DFT results

formula & space group & system & functional & average DOS within approximately ±0.4 eV of the Fermi level [states/eV per atom] \\
\hline
AlB2-type HfB$_{2}$ & - & neutral interstitial boron, 24 atoms/cell & GGA-PBEsol & 0.142 \\
VCrIr$_{6}$ & #187 & neutral vanadium antisite on the iridium site (site 1 of 2), 24 atoms/cell & DFT-LDA & 0.737 \\